Simulation summary

1. ZrHfNbN$_{3}$ (Imm2): rSCAN (remark: doubtful: it includes the strain energy of another functional's geometry) ΔH$_{f}$ -1.7 eV/atom
2. H$_{12}$CuGeN$_{2}$O$_{6}$ (P$\bar{1}$): rev-vdW-DF2 ΔH$_{f}$ -0.9 eV/atom
3. Li$_{8}$BaSrB$_{4}$O$_{12}$ (Cmmm): PBE+D3(BJ) (remark: doubtful: it includes the strain energy of another functional's geometry) ΔH$_{f}$ -2.5 eV/atom
4. WMo$_{3}$N$_{2}$ (C2/m): r2SCAN+rVV10 ΔH$_{f}$ -0.3 eV/atom